First-principles data

r2SCAN predicts that Zr2RhNi6 (C2/m) has a minimum interatomic distance of 2.314 Å.